Computed values

r²SCAN predicts that trigonal Ge1 O6 Si1 Sn1 (P312, #149) has a max. EO coefficient rij of 0.10 pm/V, a largest EO figure of merit n³r of 0.79 pm/V and a highest n³r normalized by the relative permittivity in the field direction of 0.07 pm/V. r²SCAN predicts that orthorhombic B1 C3 Lu3 (Cmcm, #63) has an ωp of 2.1 eV, a ⟨v_F²⟩^(1/2) of 0.46 ×10⁶ m/s, a N(EF) for both spins of 0.11 per eV per atom, a total e–ph coupling constant of 0.20, a transport EPC parameter of 0.21 and a phonon energy ħω where cumulative λtr(ω) reaches λtr/2 of 41 meV. r2SCAN+rVV10 and r2SCAN gives HgCd2S3 (Cmc21) (remark: signs depend on the cell's orientation) a piezoelectric polarisation per unit strain, e15 of 0.27 C m⁻², a piezoelectric polarisation per unit strain, e24 of 0.27 C m⁻², a piezoelectric polarisation per unit strain, e31 of 0.33 C m⁻², a piezoelectric polarisation per unit strain, e32 of 0.34 C m⁻² and a piezoelectric polarisation per unit strain, e33 of -0.56 C m⁻². HSE06 + SOC gives electrons in LaTiO2N (I212121) a maximum PF/τ at 300 K of 14 ×10¹⁰ W/(m K² s), a maximum PF/τ at 600 K of 46 ×10¹⁰ W/(m K² s) and a maximum PF/τ at 900 K of 81 ×10¹⁰ W/(m K² s).